We ran PBEsol on delafossite AgCrO2 (space group R-3m) (remark: not the ground state; doubtful: it includes the strain energy of another functional's geometry) and found that its ΔH_f is -1.4 eV per atom.
We ran r2SCAN on rutile (titanium dioxide) and found that its ΔH_f is -3.3 eV per atom. Experiment gives TiO2 (P42/mnm) a formation enthalpy of -944.75 kJ/mol (rutile, 298.15 K, oxygen combustion calorimetry).
We ran LDA on Pb2BrI3 (space group P3m1) (remark: doubtful: it includes the strain energy of another functional's geometry) and found that its ΔH_f is -1.0 eV per atom.
When indium(III) oxide (In₂O₃) (space group C2/m) is calculated with MACE-MPA-0 (machine-learned potential), the ΔH_f is -1.7 eV per atom. Experiment gives In2O3 (Ia-3) a formation enthalpy of -907.1 kJ/mol (298 K).
We ran PBE on Bi₂CSe (space group Cm) and found that its ΔH_f is 0.6 eV per atom.
We ran PET-OMat-S (machine-learned potential) on iridium ditelluride (IrTe₂) (space group C2/m) (remark: doubtful: it includes the strain energy of another functional's geometry) and found that its ΔH_f is -0.3 eV per atom.
We ran r2SCAN on HfNb₂N₃ (space group C2/m) and found that its ΔH_f is -1.5 eV per atom.
When Cs₂TaNbO₆ (space group Fm-3m) is calculated with MACE-MPA-0 (machine-learned potential), the ΔH_f is -2.4 eV per atom.
We ran rev-vdW-DF2 on SnZnS2 (space group P-6m2) and found that its ΔH_f is -0.5 eV per atom.
We ran PBE on Fe3Co5 (space group Pmm2) and found that its ΔH_f is 0.0 eV per atom.
When Ga₃AlAs₄ (space group P3m1) is calculated with PBEsol, the ΔH_f is -0.3 eV per atom.
We ran PBE on TaNbIr₂ (space group P4/mmm) (remark: doubtful: it includes the strain energy of another functional's geometry) and found that its ΔH_f is -0.6 eV per atom.
When Zr₃Ta₃Sb₄ (space group Amm2) is calculated with vdW-DF-cx (remark: doubtful: it includes the strain energy of another functional's geometry), the ΔH_f is -0.1 eV per atom.
We ran rSCAN on TiMoSeTe3 (space group P3m1) (remark: doubtful: it includes the strain energy of another functional's geometry) and found that its ΔH_f is -0.6 eV per atom.
When LiZnF₃ (space group Pm-3m) is calculated with r2SCAN, the ΔH_f is -2.3 eV per atom.
We ran PBE on WGeSi (space group C2/m) (remark: doubtful: it includes the strain energy of another functional's geometry) and found that its ΔH_f is -0.1 eV per atom.
We ran PBE on Ga₃Al₂As₄Sb (space group R3m) and found that its ΔH_f is -0.3 eV per atom.
We ran LDA on InGaSe₂ (space group P6₃mc) and found that its ΔH_f is -0.5 eV per atom.
We ran PBE on Fe₂Pt₃Ni₃ (space group Pmmm) (remark: doubtful: it includes the strain energy of another functional's geometry) and found that its ΔH_f is -0.2 eV per atom.
We ran PET-OMat-S (machine-learned potential) on TaTi3N4 (space group P-3m1) and found that its ΔH_f is -1.4 eV per atom.
When NaAg2FeO3 (space group P42/mnm) is calculated with PBE+U, the ΔH_f is -1.0 eV per atom.
When Gd2Pt3Pd4In16 (space group Cmmm) is calculated with PBE+U, the ΔH_f is -0.5 eV per atom.
When Zr3Si3N8 (space group R3) is calculated with PBE (remark: doubtful: it includes the strain energy of another functional's geometry), the ΔH_f is -1.2 eV per atom.
When Ca₂ZrTiO₆ (space group P4/mmm) is calculated with PW91 (remark: doubtful: it includes the strain energy of another functional's geometry), the ΔH_f is -3.2 eV per atom.